Simulation summary

Compound	Case	Functional	Remark	Thermodynamic energy threshold E_thr at 0 K [eV]
electron-attachment-induced fragmentation of vapor-phase InF2 into InF⁻ and neutral F	-	r2SCAN-D4//ωB97X-D3(BJ)	not checked against measurements	2.42
the gas-phase dissociative electron attachment e⁻ + WF6(PMe3) → WF6⁻ + PMe3	-	r2SCAN-D4//ωB97X-D3(BJ)	not checked against measurements	-2.00
the gas-phase dissociative ionization e⁻ + CdMe2 → CdMe⁺ + CH3 + 2 e⁻	-	ωB97M-V//ωB97X-D3(BJ)	not checked against measurements	9.76
dissociative ionization of gas-phase ScO(OH) by electron impact to give Sc(OH)⁺ + O + 2e⁻	-	B2GP-PLYP-D3(BJ)//ωB97X-D3(BJ)	not checked against measurements	13.00
gas-phase ion-pair formation e⁻ + Zn(NEtMe) → Zn⁺ + NEtMe⁻ + e⁻	-	B2GP-PLYP-D3(BJ)//ωB97X-D3(BJ)	not checked against measurements	9.16
dissociative ionization of gas-phase RuF2(CO)2 by electron impact to give RuF(CO)2⁺ + F + 2e⁻	-	ωB97M-V//ωB97X-D3(BJ)	not checked against measurements; a ground state's spin is unsure	12.27
reaction HN3(g) + e⁻ → NNN(g) + H⁻(g)	parent molecule: hydrazoic acid	B2GP-PLYP-D3(BJ)//ωB97X-D3(BJ)	not checked against measurements	3.32
the gas-phase dissociative electron attachment e⁻ + HfCp2(OMe) → HfCp(OMe) + Cp⁻	-	PBE0-D3(BJ)//ωB97X-D3(BJ)	not checked against measurements	2.63
gas-phase ion-pair formation e⁻ + PH2(SMe) → PH(SMe)⁺ + H⁻ + e⁻	-	ωB97M-V//ωB97X-D3(BJ)	not checked against measurements	9.95
gas-phase dissociative attachment (e + Mo(PF3)2 → PF3 + Mo(PF3)⁻)	-	r2SCAN-D4//ωB97X-D3(BJ)	not checked against measurements; a ground state's spin is unsure	0.77
dipolar dissociation (DD) channel e⁻ + WF3(NH2) → F⁻ + [WF2(NH2)]⁺ + e⁻ (gas phase)	-	B2GP-PLYP-D3(BJ)//ωB97X-D3(BJ)	not checked against measurements; a ground state's spin is unsure	9.62
the gas-phase dissociative electron attachment e⁻ + ScCl2(SH) → ScCl(SH) + Cl⁻	-	CCSD(T)//ωB97X-D3(BJ)	not checked against measurements	1.80
gas-phase ion-pair formation e⁻ + AlCl3(NMe3) → AlCl2(NMe3)⁺ + Cl⁻ + e⁻	-	PBE0-D3(BJ)//ωB97X-D3(BJ)	not checked against measurements	7.62
electron-attachment-induced fragmentation of vapor-phase WO2S into WO2⁻ and neutral S	-	r2SCAN-D4//ωB97X-D3(BJ)	not checked against measurements	2.54
gas-phase electron-impact dissociative ionization Cr(OH)2 + e⁻ → OH⁺ + Cr(OH) + 2e⁻	-	CCSD(T)//ωB97X-D3(BJ)	not checked against measurements	17.24
gas-phase dissociative ionization e⁻ + RuCpEt(CO)2 → RuCp(CO)2⁺ + C2H5 + 2 e⁻	-	ωB97M-V//ωB97X-D3(BJ)	not checked against measurements	8.98
gas-phase dissociative electron attachment e⁻ + SiH2(OMe) → SiH2⁻ + OCH3	-	PBE0-D3(BJ)//ωB97X-D3(BJ)	not checked against measurements	2.47
the gas-phase dissociative electron attachment e⁻ + AsH(OH) → AsH + OH⁻	-	B2GP-PLYP-D3(BJ)//ωB97X-D3(BJ)	not checked against measurements	1.51
dissociative ionization of gas-phase BOI by electron impact to give BI⁺ + O + 2e⁻	-	ωB97M-V//ωB97X-D3(BJ)	not checked against measurements	17.82
the gas-phase dissociative electron attachment e⁻ + AsH2(NEtMe) → AsH2⁻ + NEtMe	-	B2GP-PLYP-D3(BJ)//ωB97X-D3(BJ)	not checked against measurements	1.11
the gas-phase dissociative electron attachment e⁻ + TiOI2 → TiI2⁻ + O	-	CCSD(T)//ωB97X-D3(BJ)	not checked against measurements; some of this molecule's thresholds have a large triples correction; a ground state's spin is unsure	5.26
the gas-phase dissociative electron attachment e⁻ + InMe2(AsH3) → InMe2⁻ + AsH3	-	CCSD(T)//ωB97X-D3(BJ)	not checked against measurements	-1.15
gas-phase dissociative electron attachment e⁻ + InH2(OSiMe3) → InH(OSiMe3) + H⁻	-	B2GP-PLYP-D3(BJ)//ωB97X-D3(BJ)	not checked against measurements	2.31
gas-phase reaction e + SiCl(NH2)3 → Si(NH2)3 + Cl⁺ + 2e	-	r2SCAN-D4//ωB97X-D3(BJ)	not checked against measurements	18.01